Calculated properties

1. (101)-oriented alpha-cristobalite SiO2 with 4.9 Q3 Si-OH surface sites per nm², band of the Si-O stretch of O bonded to B and Si (mixed with the B-O stretch of OH bonded to B and Hf; one mode per cell) at the reacting site after the step B-O-H* + HfCl4 → B-O-HfCl3* + HCl (earlier: BCl3 binds at O-H and loses Cl as HCl, then H2O replaces the grafted group's Cl with OH, releasing HCl (twice)), computational cell 1.6 nm² in area: r2SCAN+rVV10 (remark: not checked against measurements; the product may have lower forms) out-of-plane IR intensity per cell 0.1 km/mol